coincidence interface of Si-terminated CoSi2(111) with β-Si3N4(0001), 4:1 heterointerface supercell, azimuthal angle 0°, misfit strain of -1.2% and -1.2% accommodated in Si3N4 | r2SCAN+rVV10 (remark: not checked against measurements; an idealized interface) | cleavage work within the CoSi2 film or substrate, leaving its interfacial layer attached 3.60 J/m2